compound & space group & case & method & remark & result \\
\hline
InFeNP & Pmm2 & +3% biaxial strain in the (001) plane & rev-vdW-DF2 & - & D(E) averaged from about 0.2 eV below to about 0.2 eV above E_F 0.628 states/eV per atom; mean carrier speed at the Fermi energy 3.350 10⁵ m/s \\
Li2InAl & Fm-3m & - & PBE & - & D(E) averaged from about 0.2 eV below to about 0.2 eV above E_F 0.303 states/eV per atom; mean carrier speed at the Fermi energy 11.38 10⁵ m/s; shear modulus (VRH average) 20.27 GPa; E_VRH 51.63 GPa; elastic constant C11 44.11 GPa; elastic constant C12 34.90 GPa \\
Ti₃Nb₂Ru₅ & P2/m & +1.6% uniaxial strain along [100] & AM05 & - & D(E) averaged from about 0.2 eV below to about 0.2 eV above E_F 0.743 states/eV per atom \\
CuZn₃O₄ & Pm & - & PBE & - & D(E) averaged from about 0.2 eV below to about 0.2 eV above E_F 0.573 states/eV per atom \\
MgSi₃ & P6̄m2 & - & SCAN & - & D(E) averaged from about 0.2 eV below to about 0.2 eV above E_F 0.376 states/eV per atom \\
tantalum diselenide (TaSe₂) & P6₃/mmc & +1.5% biaxial strain in the (0001) plane & LDA & - & D(E) averaged from about 0.2 eV below to about 0.2 eV above E_F 0.844 states/eV per atom \\
TiMoCSi & R3m & - & LDA & - & D(E) averaged from about 0.2 eV below to about 0.2 eV above E_F 0.776 states/eV per atom; mean carrier speed at the Fermi energy 3.385 10⁵ m/s \\
LiCaPb₂ & F4̄3m & - & LDA & - & D(E) averaged from about 0.2 eV below to about 0.2 eV above E_F 0.440 states/eV per atom; mean carrier speed at the Fermi energy 6.111 10⁵ m/s \\
HfTiVN3 & P3m1 & +1.6% biaxial strain in the (11-20) plane, other dimensions held & PBEsol & doubtful & D(E) averaged from about 0.2 eV below to about 0.2 eV above E_F 0.532 states/eV per atom \\
ZrHfGeN & R3m & +3% uniaxial strain along [0001] & PBEsol & - & D(E) averaged from about 0.2 eV below to about 0.2 eV above E_F 0.386 states/eV per atom; mean carrier speed at the Fermi energy 6.525 10⁵ m/s; uniaxial stress σ (positive in tension) 4.056 GPa \\
calcite-type titanium borate & R3̄c & - & PW91 & - & D(E) averaged from about 0.2 eV below to about 0.2 eV above E_F 0.613 states/eV per atom; spin polarisation in the vicinity of the Fermi level 100 %; largest on-site spin moment 0.929 μB \\
ZrMn2 & Fd-3m & on the lattice of ZrV2 & revPBE & - & D(E) averaged from about 0.2 eV below to about 0.2 eV above E_F 1.129 states/eV per atom; spin polarisation in the vicinity of the Fermi level 54.81 %; largest on-site spin moment 1.547 μB \\
alpha-hafnium & - & - & PBE+SOC & - & D(E) averaged from about 0.2 eV below to about 0.2 eV above E_F 0.801 states/eV per atom \\
FeCoB₂ & Pmc2₁ & - & SCAN & - & D(E) averaged from about 0.2 eV below to about 0.2 eV above E_F 0.309 states/eV per atom; spin polarisation in the vicinity of the Fermi level -47.48 %; largest on-site spin moment 1.516 μB \\
PtNi₃AuZn₃ & P4̄m2 & -1.6% biaxial strain in the (100) plane & PBE & doubtful: the average over energy may be far from the value at the Fermi level itself, and can even change the other way & D(E) averaged from about 0.2 eV below to about 0.2 eV above E_F 0.661 states/eV per atom \\
Au₂NiAg & F4̄3m & - & PBE & doubtful & D(E) averaged from about 0.2 eV below to about 0.2 eV above E_F 0.522 states/eV per atom \\
RuFe₂Ni & P4/mmm & at 20 GPa & LDA & - & D(E) averaged from about 0.2 eV below to about 0.2 eV above E_F 1.214 states/eV per atom; spin polarisation in the vicinity of the Fermi level 9.53 %; largest on-site spin moment 1.868 μB \\
MnFePd₆ & P4/mmm & - & PBEsol & - & D(E) averaged from about 0.2 eV below to about 0.2 eV above E_F 0.728 states/eV per atom; spin polarisation in the vicinity of the Fermi level -8.04 %; largest on-site spin moment 3.826 μB \\
WMo₃ & C2/m & -1.5% biaxial strain in the (010) plane & PBEsol & - & D(E) averaged from about 0.2 eV below to about 0.2 eV above E_F 0.571 states/eV per atom; total energy per atom referenced to zero strain 11.60 meV per atom; mean in-plane stress (negative in compression) -7.791 GPa \\
RuIr & P6̄m2 & -3% biaxial strain in the (0001) plane, other dimensions held & PBEsol & - & D(E) averaged from about 0.2 eV below to about 0.2 eV above E_F 0.825 states/eV per atom; mean carrier speed at the Fermi energy 6.055 10⁵ m/s; total energy per atom referenced to zero strain 77.00 meV per atom; mean in-plane stress (negative in compression) -32.44 GPa \\
HfZr₂N₃ & P3̄m1 & - & PBEsol & - & D(E) averaged from about 0.2 eV below to about 0.2 eV above E_F 0.301 states/eV per atom \\
NiAs-type nickel bismuthide & - & - & PBEsol & - & D(E) averaged from about 0.2 eV below to about 0.2 eV above E_F 0.631 states/eV per atom; mean carrier speed at the Fermi energy 6.274 10⁵ m/s \\
Pt₂PdNiSi₄ & Pm & +1.5% biaxial strain in the (001) plane & PBEsol & - & D(E) averaged from about 0.2 eV below to about 0.2 eV above E_F 0.248 states/eV per atom; total energy per atom referenced to zero strain 5.157 meV per atom; mean in-plane stress (negative in compression) 3.945 GPa \\
HfWO₄ & P4/mmm & - & r2SCAN & - & D(E) averaged from about 0.2 eV below to about 0.2 eV above E_F 0.719 states/eV per atom \\
ScAgO3 & Pm-3m & - & LDA & doubtful & D(E) averaged from about 0.2 eV below to about 0.2 eV above E_F 0.270 states/eV per atom \\
MoCSi & I4mm & +3% biaxial strain in the (001) plane, other dimensions held & rSCAN & - & D(E) averaged from about 0.2 eV below to about 0.2 eV above E_F 0.688 states/eV per atom; mean carrier speed at the Fermi energy 4.206 10⁵ m/s \\
MoNi & P4/mmm & +1.6% biaxial strain in the (001) plane, other dimensions held & r2SCAN & - & D(E) averaged from about 0.2 eV below to about 0.2 eV above E_F 1.008 states/eV per atom; mean carrier speed at the Fermi energy 3.944 10⁵ m/s; total energy per atom referenced to zero strain 10.66 meV per atom; mean in-plane stress (negative in compression) 8.510 GPa \\
Nb & Im-3m & - & PBE & - & D(E) averaged from about 0.2 eV below to about 0.2 eV above E_F 1.536 states/eV per atom; mean carrier speed at the Fermi energy 5.533 10⁵ m/s \\
NbPtNi & Imm2 & - & LDA & - & D(E) averaged from about 0.2 eV below to about 0.2 eV above E_F 0.674 states/eV per atom; mean carrier speed at the Fermi energy 4.631 10⁵ m/s; shear modulus (VRH average) 91.92 GPa; E_VRH 247.4 GPa; Hill-averaged Poisson ratio 0.346; longitudinal sound velocity v_l (polycrystalline) 5.314 km/s \\
BaPt₅ & P6/mmm & +1.5% biaxial strain in the (0001) plane, other dimensions held & SCAN & - & D(E) averaged from about 0.2 eV below to about 0.2 eV above E_F 0.538 states/eV per atom \\
TiNb₂CN₂ & Imm2 & - & LAK & - & D(E) averaged from about 0.2 eV below to about 0.2 eV above E_F 0.318 states/eV per atom \\
GeSi3C6 & Cm & -2% biaxial strain in the (001) plane & AM05 & - & D(E) averaged from about 0.2 eV below to about 0.2 eV above E_F 0.168 states/eV per atom \\